| Crystal | Space group | System | Theory | Remark | Result |
|---|---|---|---|---|---|
| MoW2Ta2S10 | - | V_S^× center (next to 1 Ta and 2 W) in a sheet, 30-atom supercell, elemental reference states | r2SCAN meta-GGA | - | formation energy 3.30 eV |
| Bi2AlIn (110) | I-42d | 4.6 Å thick film | GGA-PBEsol | - | ionization energy 4.55 eV |
| Ti2CN | P-1 | V_C^× center (site 1 of 2), supercell size: 24 atoms | r2SCAN meta-GGA | - | mean outward shift of the defect site's first shell of neighbours 0.074 Å; largest shift of a host atom 0.090 Å |
| Al3ZrSc12 | P4/mmm | V_Sc^× center (site 3 of 5), 32-atom supercell, elemental reference states | GGA-PBEsol | - | formation energy 1.68 eV |
| BaTeSe | Imm2 | V_Se^× center (next to 2 Te), supercell size: 36 atoms | rev-vdW-DF2 | - | density of states within about 0.4 eV of the Fermi level 0.160 states/eV per atom |
| CrGaAl2 | I4/mmm | neutral Cr-on-Ga antisite, 32-atom cell | HISS | - | density of states within about 0.4 eV of the Fermi level 0.242 states/eV per atom; spin polarisation near the Fermi level 7.07 %; net spin moment of the cell 3.369 μB; largest spin moment on one atom 3.843 μB |
| Ni5PdFe4 | Pmmm | - | HSE06 hybrid DFT | doubtful: it relaxed to a cell whose proportions differ from the given one's by over 8% | volume 12.1 Å³ per atom |
| NiSn2F6 | P-3 | - | r2SCAN meta-GGA | - | magnetic moment 0.22 μB per atom |
| TaRuCu3Pt | R3m | - | r2SCAN meta-GGA | - | volume 13.5 Å³ per atom |
| In4GeS3 | Pmmn | (100) surface, 11.1 Å film | HISS | doubtful: this k-mesh is coarse for a metal | work function 3.66 eV |
| RuCa2H6 | Fm-3m | - | rMS-RPBEl | - | formation energy -0.55 eV per atom |
| GaAgAu2Sc4 (11-20) | R-3m | 4.7 Å thick film | vdW-DF2 | doubtful: it includes the strain energy of another functional's geometry | surface energy 0.91 J/m² |
| Pt4HfS2Se8 | Cm | ultrathin sheet, thickness of 2 layers | HSE06+D3(BJ) | - | computed band gap 1.06 eV |
| Pt2ZrS2Te4 | P3m1 | I_S center (site 2 of 2), 1/8 substitution | DFT-LDA | doubtful: it includes the strain energy of another functional's geometry | substitution energy 0.41 eV |
| Cu2ZnSnS4 | I-42m | Na substituting for Zn, 1 in 4 | r2SCAN meta-GGA | - | lattice constant a 5.451 Å; lattice constant c 10.88 Å; mean distance from the doped site to its 4 nearest neighbours 2.572 Å; change in volume per atom 1.998 % |
| Cu3Au-type Ni3Mn | - | Ir_Ni center, 1/24 substitution | MS-PBEl | doubtful: it includes the strain energy of another functional's geometry | substitution energy 0.12 eV |